Within r2SCAN+D3(BJ), Ba2HfSe4 (space group No. 139) is found to have a mean atomic volume of 30.8 Å³/atom.
Within PET-OMat-S+D3(BJ) (machine-learned potential), ordered Ba0.5Ca0.5As (space group No. 187) is found to have a wavenumber of the lowest-lying optical phonon at the Brillouin zone centre (negative if imaginary) of 84.04 1/cm.
Within r2SCAN+D3(BJ), the point defect V_Mo^× (site 4 of 4) in ordered MoS1.5Se0.5 (space group No. 160) (36-atom cell) is found to have an avg. 1NN radial relaxation around the defect (+ outward, − inward) of -0.008 angstrom and a largest atomic shift in the host crystal of 0.220 angstrom.
La3FeC3 (space group No. 63) was studied in PBEsol+DMFT, where its highest long-lived on-site d-electron moment in the paramagnetic (PM) phase equals 0.468 μ_B, its largest instantaneous d-shell magnetic moment equals 1.754 μ_B and its m*/m_band equals 1.337.
In3AlP2As2 (space group No. 42) was studied in SevenNet-0 (machine-learned potential), where its Voigt–Reuss–Hill shear modulus equals 24.52 GPa, its Young's modulus (Voigt–Reuss–Hill average) equals 64.13 GPa, its Poisson's ratio (Voigt–Reuss–Hill average) equals 0.308, its empirical-model Hv equals 3.702 GPa, its speed of sound (longitudinal, polycrystalline) equals 4.375 km/s and its S-wave velocity of the polycrystalline material equals 2.305 km/s.
The (001) surface of MgScZn3 (space group Cmcm) (8.7 Å film) was studied in DFT (PBEsol), where its density of states N(E) averaged over approximately E_F ± 0.2 eV equals 0.778 states/eV per atom.
Ti6SnGePt (space group No. 174) was studied in LAK (remark: doubtful: it includes the strain energy of another functional's geometry), where its alloy formation enthalpy from the P-62m parent compounds Ti6Ge2Pt and Ti6Sn2Pt equals -6.999 meV per atom.
SrCa2O3 (space group No. 164) was studied in rigid-ion Morse (force field), where its mean atomic volume equals 14.6 Å³/atom.